| formula | symmetry | theory | remark | ΔE_mix vs. Pm3̄m Ca₃ZnN and Pm3̄m Mg₃ZnN [meV/atom] |
|---|---|---|---|---|
| CaMg2ZnN | P4/mmm | DFT (r2SCAN) | doubtful: the cell and its end members may not have kept one structure | 36.09 |
| Ca₂MgZnN | P4/mmm, no. 123 | DFT-PBEsol | doubtful: the cell and its end members may not have kept one structure | -6.221 |